First-principles data

| Compound | Space group | Functional | Remark | Result |
|---|---|---|---|---|
| monoclinic NaBiTiO4 | #14 | r2SCAN | or more | largest principal value of the conduction-band effective mass tensor 50 m₀; m_h* along the heaviest direction 50 m₀ |
| monoclinic K2LaTh5O11N | #11 | a calculation of effective masses (r²SCAN on HSE06's structure, without spin-orbit coupling) | or more | largest principal value of the conduction-band effective mass tensor 50 m₀; m_h* along the heaviest direction 50 m₀ |
| triclinic Ag31Pb2Cu16O4(PO4)15 | #1 | r2SCAN | or more | largest principal value of the conduction-band effective mass tensor 50 m₀; m_h* along the heaviest direction 50 m₀ |
| tetragonal RbBa3Hf3O8F3 | #129 | r²SCAN+rVV10 | or more | largest principal value of the conduction-band effective mass tensor 50 m₀; m_h* along the heaviest direction 50 m₀ |
| LiBiTiO4 | P21/c | r²SCAN+rVV10 | or more | largest principal value of the conduction-band effective mass tensor 50 m₀ |
| (C3AsN3BrF7)(C3AsN3F8)3 | P1 | a calculation of effective masses (r²SCAN on HSE06+D3's structure, without spin-orbit coupling) | or more | largest principal value of the conduction-band effective mass tensor 50 m₀; average hole effective mass 50.00 m₀; minimum eigenvalue of the hole effective-mass tensor 50.00 m₀; m_h* along the heaviest direction 50 m₀ |